{"formula": "rhombohedral Co2Fe3", "sg": "R-3m, No. 166", "case": "transition: Curie", "xc": "PBE disordered spins, mean field", "Curie temperature TC in the mean-field approximation from the spin-disordered state [K]": 1850}
{"formula": "triclinic iron oxyhydroxide", "sg": "P1, No. 1", "case": "transition: Curie", "xc": "r2SCAN disordered spins, mean field", "Curie temperature TC in the mean-field approximation from the spin-disordered state [K]": 460}
{"formula": "trigonal FeMn3Sb4", "sg": "P-3m1, No. 164", "case": "transition: Curie", "xc": "PBE disordered spins, mean field", "Curie temperature TC in the mean-field approximation from the spin-disordered state [K]": 446}